Simulation summary

harmonic transition-state theory on r2SCAN+rVV10//rev-vdW-DF2 predicts that cyclo[C(CH3)CH2CH2CHCHCH]* → cyclo[C(CH3)CH2CHCHCHCH]* + H* on Mo(110) (remark: the same calculation in rev-vdW-DF2 missed its lab check on barriers) has a 200 °C forward rate constant, log10(k/s⁻¹) of 11.1, a 300 °C forward rate constant, log10(k/s⁻¹) of 11.5, a 400 °C forward rate constant, log10(k/s⁻¹) of 11.8, a log10 of the reverse rate constant in s⁻¹ at 300 °C, per site at unit coverages of 4.4 and a log10 of the reactive uptake coefficient per gas-surface collision at T = 300 °C of 0.0.

harmonic transition-state theory on r2SCAN+rVV10//rev-vdW-DF2 predicts that the elementary step N2O* + * → NO* + N* on Ru(0001) (remark: the same calculation in rev-vdW-DF2 missed its lab check on barriers) has a 200 °C forward rate constant, log10(k/s⁻¹) of 11.9, a 300 °C forward rate constant, log10(k/s⁻¹) of 12.1, a 400 °C forward rate constant, log10(k/s⁻¹) of 12.2, a log10 of the reverse rate constant in s⁻¹ at 300 °C, per site at unit coverages of -7.6 and a log10 of the reactive uptake coefficient per gas-surface collision at T = 300 °C of 0.0.

harmonic transition-state theory on rev-vdW-DF2 predicts that *SiI2N(CH3)2 → *SiIN(CH3)2 + *I on C54-TiSi2(111) (Si-terminated) (remark: this method missed its lab check on barriers) has a 200 °C forward rate constant, log10(k/s⁻¹) of 10.0, a 300 °C forward rate constant, log10(k/s⁻¹) of 10.5, a 400 °C forward rate constant, log10(k/s⁻¹) of 10.8 and a log10 of the reverse rate constant in s⁻¹ at 300 °C, per site at unit coverages of 9.5.

harmonic transition-state theory on rev-vdW-DF2 gives the elementary step SiH(CH3)3* + * → Si(CH3)3* + H* on Cu(111) (remark: this method missed its lab check on barriers) a 200 °C forward rate constant, log10(k/s⁻¹) of 9.5, a 300 °C forward rate constant, log10(k/s⁻¹) of 10.0, a 400 °C forward rate constant, log10(k/s⁻¹) of 10.2, a log10 of the reverse rate constant in s⁻¹ at 300 °C, per site at unit coverages of 9.3 and a log10 of the reactive uptake coefficient per gas-surface collision at T = 300 °C of -1.0.

harmonic transition-state theory on RPBE//rev-vdW-DF2 predicts that the reaction WH2Cp2* + H* → WH2(Cp)* + CpH* on W(110) (remark: the barrier may be far too high, as the path may not begin at the reactant's lowest pose; only an estimate, as no saddle converged) has a log10 of the forward rate constant in site⁻¹ s⁻¹ at 200 °C and unit coverages of -4.3, a log10 of the forward rate constant in site⁻¹ s⁻¹ at 300 °C and unit coverages of -1.3, a log10 of the forward rate constant in site⁻¹ s⁻¹ at 400 °C and unit coverages of 0.8 and a log10 of the reverse rate constant in s⁻¹ at 300 °C, per site at unit coverages of -1.4.

harmonic transition-state theory on r2SCAN+rVV10//rev-vdW-DF2 gives the reaction Sc(C2H5)I2* → Sc(C2H4)I2* + H* on Al/Sc-terminated Al3Sc(111) (remark: the same calculation in rev-vdW-DF2 missed its lab check on barriers; the barrier may be too low, as DFT didn't follow the whole path) a 200 °C forward rate constant, log10(k/s⁻¹) of 5.5, a 300 °C forward rate constant, log10(k/s⁻¹) of 6.8, a 400 °C forward rate constant, log10(k/s⁻¹) of 7.8 and a log10 of the reverse rate constant in s⁻¹ at 300 °C, per site at unit coverages of 7.2.

harmonic transition-state theory on rev-vdW-DF2 predicts that dissociation of adsorbed CH3F into CH3* and F* on Si-terminated t-MoSi2(112) (tetragonal) (remark: this method missed its lab check on barriers; a structure isn't fully relaxed) has a 200 °C forward rate constant, log10(k/s⁻¹) of 7.5, a 300 °C forward rate constant, log10(k/s⁻¹) of 8.3, a 400 °C forward rate constant, log10(k/s⁻¹) of 8.9, a log10 of the reverse rate constant in s⁻¹ at 300 °C, per site at unit coverages of -16.6 and a log10 of the reactive uptake coefficient per gas-surface collision at T = 300 °C of -4.1.

harmonic transition-state theory on RPBE//rev-vdW-DF2 gives the reaction PF* → F* + P* on Ni/Si-terminated NiSi(111) a 200 °C forward rate constant, log10(k/s⁻¹) of 7.2, a 300 °C forward rate constant, log10(k/s⁻¹) of 8.1, a 400 °C forward rate constant, log10(k/s⁻¹) of 8.7 and a log10 of the reverse rate constant in s⁻¹ at 300 °C, per site at unit coverages of -6.5.

harmonic transition-state theory on r2SCAN+rVV10//rev-vdW-DF2 gives the surface reaction C2H2(ads) → 2 CH(ads) on Rh(111) with CHC preadsorbed at a coverage of 3.0 nm⁻² (periodic surface cell of 1.01 square nanometres) (remark: the same calculation in rev-vdW-DF2 missed its lab check on clean surfaces' barriers; the slab's lower magnetic state isn't used) a 200 °C forward rate constant, log10(k/s⁻¹) of 4.0, a 300 °C forward rate constant, log10(k/s⁻¹) of 5.5, a 400 °C forward rate constant, log10(k/s⁻¹) of 6.6 and a log10 of the reverse rate constant in s⁻¹ at 300 °C, per site at unit coverages of 2.5.

harmonic transition-state theory on RPBE//rev-vdW-DF2 gives decomposition of adsorbed Al(CH3)3Cl to adsorbed Al(CH3)2Cl and adsorbed CH3 on Al/Ir-terminated IrAl(110) a 200 °C forward rate constant, log10(k/s⁻¹) of 12.3, a 300 °C forward rate constant, log10(k/s⁻¹) of 12.3, a 400 °C forward rate constant, log10(k/s⁻¹) of 12.4 and a log10 of the reverse rate constant in s⁻¹ at 300 °C, per site at unit coverages of 1.7.

harmonic transition-state theory on r2SCAN+rVV10//rev-vdW-DF2 predicts that cyclo[CCH(O)CH2CH2CCHCH2CH2]* → cyclo[CCH(O)CH2CH2CCHCH2CH]* + H* on Ir(111) (remark: the same calculation in rev-vdW-DF2 missed its lab check on barriers) has a 200 °C forward rate constant, log10(k/s⁻¹) of 12.3, a 300 °C forward rate constant, log10(k/s⁻¹) of 12.5, a 400 °C forward rate constant, log10(k/s⁻¹) of 12.6 and a log10 of the reverse rate constant in s⁻¹ at 300 °C, per site at unit coverages of 5.8.

harmonic transition-state theory on RPBE//rev-vdW-DF2 predicts that the reaction cyclo[CH(SiI3)CHCHCHCH]* → cyclo[CH(SiI2)CHCHCHCH]* + I* on Si-terminated CoSi2(111) (remark: the reactant is unbound in this method, so this means little) has a 200 °C forward rate constant, log10(k/s⁻¹) of 6.9, a 300 °C forward rate constant, log10(k/s⁻¹) of 8.2 and a 400 °C forward rate constant, log10(k/s⁻¹) of 9.0.

harmonic transition-state theory on RPBE//rev-vdW-DF2 predicts that the reaction SiF3N(CH3)2(a) → SiF2N(CH3)2(a) + F(a) on RhSi(011) in the MnP structure with Si termination (axes b < a < c) (remark: the saddle is mainly another motion than the bond's breaking; the reactant is unbound in this method, so this means little) has a 200 °C forward rate constant, log10(k/s⁻¹) of 8.0, a 300 °C forward rate constant, log10(k/s⁻¹) of 8.7 and a 400 °C forward rate constant, log10(k/s⁻¹) of 9.2.

harmonic transition-state theory on optB88-vdW//rev-vdW-DF2 predicts that the elementary step CHOH* → HCO* + H* on the Si-terminated (011) surface of PtSi (axes b < a < c) (remark: the same calculation in rev-vdW-DF2 missed its lab check on barriers) has a 200 °C forward rate constant, log10(k/s⁻¹) of 9.8, a 300 °C forward rate constant, log10(k/s⁻¹) of 10.3, a 400 °C forward rate constant, log10(k/s⁻¹) of 10.7 and a log10 of the reverse rate constant in s⁻¹ at 300 °C, per site at unit coverages of 4.1.

harmonic transition-state theory on rev-vdW-DF2 gives the reaction NH3* + I* → NH2* + HI* on Si-terminated TaSi2(10-12) (remark: this method missed its lab check on barriers; the surface itself rearranges) a log10 of the forward rate constant in site⁻¹ s⁻¹ at 200 °C and unit coverages of -1.7, a log10 of the forward rate constant in site⁻¹ s⁻¹ at 300 °C and unit coverages of 0.9 and a log10 of the forward rate constant in site⁻¹ s⁻¹ at 400 °C and unit coverages of 2.7.

harmonic transition-state theory on rev-vdW-DF2 gives the reaction AlH3(N(CH3)3)* → AlH3* + N(CH3)3* on Al/Ni-terminated NiAl(110) precovered with 4.3 CO per nm² (periodic surface cell of 0.94 square nanometres) (remark: this method missed its lab check on clean surfaces' barriers; may be too fast, as any rise to the separated fragments isn't counted) a 200 °C forward rate constant, log10(k/s⁻¹) of 4.6, a 300 °C forward rate constant, log10(k/s⁻¹) of 6.2, a 400 °C forward rate constant, log10(k/s⁻¹) of 7.3 and a log10 of the probability of reaction per impinging gas molecule at 300 °C, provided the layer does not block it of 0.0.

harmonic transition-state theory on rev-vdW-DF2 gives the elementary step N(CH3)2* → CH3NCH2* + H* at the N/Ti-terminated (100) surface of TiN (remark: this method missed its lab check on barriers; the saddle has no imaginary mode on a rigid slab) a 200 °C forward rate constant, log10(k/s⁻¹) of 2.9, a 300 °C forward rate constant, log10(k/s⁻¹) of 4.5, a 400 °C forward rate constant, log10(k/s⁻¹) of 5.7 and a log10 of the reverse rate constant in s⁻¹ at 300 °C, per site at unit coverages of 12.5.

harmonic transition-state theory on optB88-vdW//rev-vdW-DF2 gives the reaction Ti(N(CH3)2)2Cl* → Ti(N(CH3)2)Cl* + N(CH3)2* on Al-terminated γ-TiAl(110) (remark: the same calculation in rev-vdW-DF2 missed its lab check on barriers) a 200 °C forward rate constant, log10(k/s⁻¹) of 3.6, a 300 °C forward rate constant, log10(k/s⁻¹) of 5.1, a 400 °C forward rate constant, log10(k/s⁻¹) of 6.2 and a log10 of the reverse rate constant in s⁻¹ at 300 °C, per site at unit coverages of 6.6.

harmonic transition-state theory on r2SCAN+rVV10//rev-vdW-DF2 gives the reaction Cu(dmap)2* → Cu(CH3N(CH3)CH2CH(CH2)O)(dmap)* + H* on Al-terminated θ-CuAl2(001) precovered with 1.1 dmap per nm² (1.83 nm² cell, dmap: 1-dimethylamino-2-propoxide) (remark: the same calculation in rev-vdW-DF2 missed its lab check on clean surfaces' barriers; the surface itself rearranges; may be too fast, as any rise to the separated fragments isn't counted) a 200 °C forward rate constant, log10(k/s⁻¹) of -5.0, a 300 °C forward rate constant, log10(k/s⁻¹) of -1.9, a 400 °C forward rate constant, log10(k/s⁻¹) of 0.3 and a log10 of the probability of reaction per impinging gas molecule at 300 °C, provided the layer does not block it of 0.0.

harmonic transition-state theory on rev-vdW-DF2 predicts that the reaction of the adsorbed tetramethylethylenediamine complex Co(tmeda)Cl2 with adsorbed Al(CH3)3 to yield the adsorbates Co(tmeda)Cl and Al(CH3)3Cl on CoAl(110) terminated by aluminum and cobalt (tmeda: tetramethylethylenediamine) (remark: this method missed its lab check on barriers; the program warned about an electronic state; only an estimate, as no saddle converged; further bonds break past the saddle) has a log10 of the forward rate constant in site⁻¹ s⁻¹ at 200 °C and unit coverages of -5.0, a log10 of the forward rate constant in site⁻¹ s⁻¹ at 300 °C and unit coverages of -2.0, a log10 of the forward rate constant in site⁻¹ s⁻¹ at 400 °C and unit coverages of 0.1 and a log10 of the reverse rate constant in s⁻¹ at 300 °C, per site at unit coverages of -5.7.

harmonic transition-state theory on r2SCAN+rVV10//rev-vdW-DF2 predicts that the reaction WCl* + H* → W* + HCl* on Si-terminated tetragonal WSi2(112) (remark: the same calculation in rev-vdW-DF2 missed its lab check on barriers; only an estimate, as no saddle converged) has a log10 of the forward rate constant in site⁻¹ s⁻¹ at 200 °C and unit coverages of -18.9, a log10 of the forward rate constant in site⁻¹ s⁻¹ at 300 °C and unit coverages of -13.1, a log10 of the forward rate constant in site⁻¹ s⁻¹ at 400 °C and unit coverages of -9.1 and a log10 of the reverse rate constant in s⁻¹ at 300 °C, per site at unit coverages of 12.7.